Computed values

r²SCAN+rVV10 predicts that monoclinic (P21/c) HfO2 with La on 9.38% of the cation sites and V on 9.38% of the cation sites (stress-free, one quasi-random Hf26La3V3O64 cell) has an average effective coordination number of La of 6.4, a mean bond length at La sites of 2.349 Å, an average effective coordination number of Hf of 6.4, a mean bond length at Hf sites of 2.121 Å, an average effective coordination number of V of 4.4 and a mean bond length at V sites of 1.813 Å.
r²SCAN+rVV10 gives antipolar orthorhombic (Pbca) HfO2 with La on 12.5% of the cation sites and compensating vacancies on 3.12% of the O sites (clamped to the polar phase's (111) plane at -2% biaxial strain, in its own lowest orientation, one quasi-random Hf28La4O62 cell) an average effective coordination number of La of 6.9, a mean bond length at La sites of 2.406 Å, an average effective coordination number of Hf of 6.5, a mean bond length at Hf sites of 2.117 Å, an average effective coordination number of O of 3.2 and a mean bond length at O sites of 2.127 Å.